DFT results

Compound & Symmetry & Case & Theory & Remark & Result \\
\hline
amorphous In-Ga-Zn-O (In:Ga:Zn = 1:1:2) & - & Ga atom (bonded to 4 O; 2.71 Å from the defect) at interstitial H (charge -1; as a hydroxyl; nearest metals Zn at 2.4 Å, Ga at 2.6 Å, Ga at 2.7 Å, Zn at 3.0 Å and Ga at 3.0 Å) & HSE06 on r2SCAN geometries & such values missed their lab check; a learned potential made the glass; metals trap two of the electrons, and in HSE06 such forms are almost never as stable as charge +1 & ⁷¹Ga quadrupolar coupling constant C_Q -11.2 MHz \\
O2 adsorbed on amorphous SiO2 (OSiMe3: 2.1 nm⁻², OH: 2.1 nm⁻²) & - & coverage 0.69 per nm², reacted: CH3O2 (with CH3 from the surface, on Si) & RPBE-D3//r2SCAN+rVV10 & not checked against measurements; one small patch, and a learned potential made the glass; the surface is metastable, as it has a lower form; other products may be lower & reactive adsorption energy from the gas (negative if exothermic) -1.48 eV \\
gallium zinc oxide (amorphous, 2 Ga per 1 Zn) & - & O atom (bonded to 3 Ga; 2.94 Å from the defect) at an O vacancy (charge 0; the missing O was bonded to 3 Ga; nearest metals Ga at 1.4 Å, Ga at 1.6 Å, Ga at 2.3 Å, Ga at 3.4 Å and Zn at 3.4 Å) & HSE06 on r2SCAN geometries & such values missed their lab check; a learned potential made the glass & ¹⁷O C_Q 6.52 MHz \\
reaction POCl3(g) → PCl3(g) + O(g) & - & - & ωB97M-V//ωB97X-D3(BJ) & not checked against measurements & BDE(0 K) 5.17 eV \\
Ru & P63/mmc & free-standing 3.05 nm thick (10-10) film, 26 atomic layers, both faces Ru-terminated and cut 0.78 Å above the next layer & RPBE on rescaled r2SCAN geometries & functionals differ widely on its moments & DOS at E_F 0.946 states/(eV atom) \\
Ta(NtBu)(NEt2)3 adsorbed on hydroxylated bixbyite Y2O3(111), with 3.1 bridging OH per nm² & - & coverage 0.52 per nm², intact & HSE06-D3//r2SCAN+rVV10 & not checked against measurements & adsorbate binding energy E_b (more negative = stronger binding) -1.83 eV \\
gas-phase dissociation SiH3(NsBu2)⁺ → SiH3⁺ + NsBu2 & - & - & ωB97M-V//ωB97X-D3(BJ) & not checked against measurements & reaction energy for dissociation at 0 K 4.13 eV \\
β-Si3N4(0001) (6.0 NH2/nm², 6.0 NH/nm²) & - & surface N atom (bonded to 2 H and Si, and to Al of the adsorbate; donating an H bond to N; level with the adsorbate-free surface's top heavy atom; one of 2 alike) beside the adsorbed product of the step N-H* + AlMe3 → N-AlMe2* + CH4, adsorbate coverage of 0.67 per nm² & r2SCAN ΔSCF on r2SCAN+rVV10 geometries & its lab check passed, but had no case like this; the product may have lower forms & E_B(N 1s) (adsorbate-free surface E_vac = 0, calibrated to one experimental line) 402.58 eV; ΔBE(N 1s) vs. the substrate peak 2.16 eV; initial-state component of the N 1s binding energy shift with respect to the substrate line 1.34 eV; ΔBE_final(N 1s) vs. substrate peak 0.82 eV \\
C on O's site in a stack of orthorhombic Hf0.5Zr0.5O2 between W(001) electrodes with 6.0 more O per nm² & - & at interface 1, in the electrode monolayer next to the oxide, with 1 W–defect and 2 Zr–defect bonds, 7.5×10¹³ cm⁻² & LAK & one site in one model; the defect moves or rebonds away from this site & Bader charge of the C atom -1.57 e \\
the reaction MoH2Cp2* + O* → MoH2(Cp)* + cyclo[CH(O)CHCHCHCH]* on Mo(110) & - & - & r2SCAN+rVV10//rev-vdW-DF2 & the same calculation in rev-vdW-DF2 missed its lab check; a lower minimum lies just before the saddle & E_a relative to separately adsorbed reactants 0.94 eV \\
a-HfO2 (6.7 OH/nm²) & - & methoxo(methyl)bis(methylcyclopentadienyl)hafnium adsorbed on a full inhibitor layer of aniline (bound by aniline + OH* → C6H6N* + H2O; 4.2 per nm²), surface cell area 1.19 nm² & optB88-vdW//r2SCAN+rVV10 & not checked against measurements; one patch of a glass that a learned potential made & adsorption energy for molecular (undissociated) adsorption, negative if favorable -1.01 eV \\
alpha-Ga2O3 & R-3c, rhombohedral & H_O, charge state +1 & r2SCAN meta-GGA & - & H–Ga distance to the 2 nearest Ga neighbors 1.85 Å; stretching force constant between hydrogen and each of its 2 nearest gallium atoms 0.1 eV/Å²; hydrogen–gallium separation for the 3rd to 4th closest neighbouring gallium atoms 2.41 Å; spring constant for stretching between hydrogen and the 3rd to 4th closest gallium atoms -0.9 eV/Å² \\
Si–Cl pair (neutral atoms, isolated) & - & spin treatment: unrestricted, state: lowest found & scalar-relativistic r2SCAN & - & twice the total spin projection (2S_z) at 0.125 Å 1; twice the total spin projection (2S_z) at 0.15 Å 1; twice the total spin projection (2S_z) at 0.2 Å 1; twice the total spin projection (2S_z) at 0.25 Å 1; twice the total spin projection (2S_z) at 0.3 Å 1; twice the total spin projection (2S_z) at 0.35 Å 1 \\
Ir(CH2CHCH2)3* -> Ir(CH2CHCH2)2(CH2CCH2)* + H* on IrSi(011) with Si termination, in the b < a < c setting & - & - & harmonic transition-state theory on RPBE//rev-vdW-DF2 & - & decadic logarithm of the forward rate coefficient in s⁻¹ at 200 °C 0.8; decadic logarithm of the forward rate coefficient in s⁻¹ at 300 °C 3.1; decadic logarithm of the forward rate coefficient in s⁻¹ at 400 °C 4.7; base-10 logarithm of the per-site reverse rate constant in s⁻¹ at 300 °C and unit coverages -1.0; log10 of the reaction probability per incident gas molecule at 300 °C -10.5 \\
initially clean Si(100)-p(2×2) with buckled dimers after adsorption of 16.9 F atoms per nm² & - & reaction 1/2 F2(g) → F(surface), 1.18 nm² supercell & rev-vdW-DF2//r2SCAN+rVV10 & r2SCAN+rVV10 missed its lab check on metals; a rebuilt layer, which a real surface needn't reach & integral reaction energy at this coverage, averaged from zero coverage -4.24 eV; mean energy of reaction for raising the coverage from 13.5 per nm² to this value -4.09 eV \\
H interstitial in amorphous InGaZnO4 (cooling rate 270 K/ps) & - & charge -1, H coordinated by Zn at 1.61 Å and In at 2.08 Å, nearest-neighbour O of H at 2.63 Å & r2SCAN meta-GGA & a learned potential made the glass; this method's wavenumbers just missed their lab check & ω_max of H (harmonic) 1571 cm⁻¹; Bader charge on H -0.46 e \\
Al3Ni5 & Cmmm, orthorhombic & 0.2 at.% Al excess, a < b & PBEsol + dilute-defect thermodynamics & the same calculation in r2SCAN missed its lab check on diffusion in compounds; a lower form of the defect may exist & apparent c-axis diffusion activation energy at 300 °C, Ni antisite–vacancy complex mechanism, formation plus migration 4.24 eV \\
gaseous InI & - & name: indium monoiodide & CCSD(T)//ωB97X-D3(BJ) & not checked against measurements; the ion may have a lower form & adiabatic ionization energy 8.77 eV \\
vacant O site near the boundary between non-crystalline SiO2 and non-crystalline InGaZnO4 (model 2) & - & 5.4 Å into the amorphous SiO2 from interface 1, total charge 0, reaction: Si-Si + a free H atom → Si• + H-Si, or a bridge of H & r2SCAN meta-GGA & one path at one site in one model; not checked against measurements & energy of the final state relative to the neutral site alone and a free H atom -1.07 eV \\
CoCp(CO)2 adsorbed on bare CoSi2(111), ending in a Si-Co-Si trilayer & - & molecularly adsorbed at 0.91 per nm² & r2SCAN+rVV10 & partly dissociated, with a bond stretched by over 18% & shortest Co-Si bond length between adsorbate and surface 2.33 Å; shortest C-Co bond length between adsorbate and surface 1.80 Å; largest adsorption-induced change in Co-C bond length 0.358 Å; largest adsorption-induced change in C-O bond length 0.028 Å; maximum change in C–C bond length upon adsorption -0.012 Å \\
amorphous In-Ga-Zn-O (In:Ga:Zn = 4:1:1) & - & Zn atom (bonded to 4 O; 2.58 Å from the defect) at interstitial H (charge +1; as a hydroxyl; nearest metals In at 2.3 Å, In at 2.6 Å, Zn at 2.6 Å, In at 2.6 Å and In at 2.8 Å) & r2SCAN meta-GGA & not checked against measurements; a learned potential made the glass; without the cell's charged background, about 0.2 eV higher per unit of positive charge; with the core hole its sign may differ & initial-state Zn 1s core-level shift (CLS) from the mean Zn binding energy in the defect-free film 0.26 eV; defect-induced initial-state shift in the Zn 1s binding energy of the same atom 0.06 eV \\
layered hexagonal (held flat) GaN with Mg on 8.33% of the cation sites and Hf on 8.33% of the cation sites & - & stress-free, one quasi-random Ga40Mg4Hf4N48 cell & HSE06 on r2SCAN+rVV10 geometries & not checked against measurements & valence-band maximum relative to that of the wurtzite phase, aligned at the anions 0.54 eV; CBO with respect to the wurtzite phase (anion-aligned, positive if higher than in wurtzite) -0.01 eV \\
(210) TB in MnP-type NiSi & - & - & r2SCAN meta-GGA & - & maximum interstitial hole radius (hole center to nearest nucleus) 2.26 Å \\
loss of Cl⁻ from SnHCl2 on gas-phase electron attachment to leave neutral SnHCl & - & - & r2SCAN-D4//ωB97X-D3(BJ) & not checked against measurements & thermochemical threshold at 0 K -0.93 eV \\